DFT results

Ti$_4$Al$_5$ in I4/mmm
functional: mBEEF
density of states within about 0.4 eV of the Fermi level: 0.730 states/eV per atom

Co$_5$PdNi$_6$ in Cmmm
functional: EAM (force field)
shear modulus (Hill average): 67.14 GPa
Young's modulus (Hill average): 178.5 GPa
Poisson's ratio (Hill average): 0.330
longitudinal speed of sound in a polycrystal: 5.371 km/s
transverse speed of sound in a polycrystal: 2.708 km/s
elastic Debye temperature: 401.8 K

V$_8$Sn (101) in I4/mmm, 5.8 Å thin film
functional: LDA
remark: doubtful: it includes the strain energy of another functional's geometry
surface energy: 2.67 J/m²

In2AlP3 in Pm, Si substituting for Al (site 2 of 2), 1 in 4
functional: r2SCAN
calculated widest gap near the Fermi level: 1.105 eV
calculated gap between filled and empty levels: 0.000 eV